| crystal | symmetry | case | functional | remark | result |
|---|---|---|---|---|---|
| Cd$_{5}$S$_{3}$SeTe (11-20) | R3m | 6.4 Å film | PBE | - | electron affinity 3.7 eV |
| Ta2MoSi6 | C222 | (001) surface, 19.6 Å film | PBEsol | - | mean distance to the nearest neighbour 2.543 Å; distance between the film's outermost nuclei 17.47 Å; shortest distance between two atoms 2.512 Å |
| Sr$_{3}$Zn$_{4}$Sb$_{4}$ | C2/m | - | PBEsol | - | lattice constant a 8.838 Å; lattice constant b 15.29 Å; lattice constant c 5.034 Å |
| nickel monoaluminide (10-10) | R-3m | 3.9 Å film | r2SCAN | doubtful: it includes the strain energy of another functional's geometry | surface energy 1.8 J/m2 |
| HfGeSi$_{4}$N$_{8}$ | R3m | - | LDA | - | elastic constant C33 527.9 GPa; elastic constant C44 172.0 GPa; highest zone-centre vibration of the computed cell 934.4 cm⁻¹; energy of mixing from GeSi2N4 and HfSi2N4 in the R3m structure 36.83 meV/atom; Poisson's ratio (Hill average) 0.223; longitudinal speed of sound in a polycrystal 9.142 km/s |
| ordered Sn$_{0.4}$Si$_{0.6}$ | Cm | - | r2SCAN | - | density of states within about 0.4 eV of the Fermi level 0.117 states/eV per atom |
| orthorhombic palladium disulfide (010) | Pbca | 8.4 Å film | PBEsol | - | surface energy 0.6 J/m2 |
| SnPS$_{3}$ | Pc | neutral vacancy on the Sn sublattice (9-fold site), 40-atom cell | HSE06 | - | calculated widest gap near the Fermi level 2.417 eV; calculated gap between filled and empty levels 0.196 eV |
| CoNi2 | P-3m1 | (0001) surface, 12.0 Å film | PBEsol | - | mean distance to the nearest neighbour 2.433 Å; distance between the film's outermost nuclei 9.967 Å; shortest distance between two atoms 2.424 Å |
| BaMnGe | P4/nmm | (100) surface, 9.9 Å film | r2SCAN | doubtful: this method may have relaxed the cell to another structure than the given one | magnetic moment 0.7 μB/atom |
| Co2Cu | C2/m | (100) surface, 9.0 Å film | LDA | - | magnetic moment 1.0 μB/atom |
| AlGaN2 | P3m1 | (11-20) surface, 9.5 Å film | HSE06@PBE | - | ionization potential 6.7 eV |